Calculated properties

According to DFT-r2SCAN, wurtzite-derived CdGeN<sub>2</sub> has a modulus of elasticity in shear of 76 GPa and an elastic modulus of 196 GPa.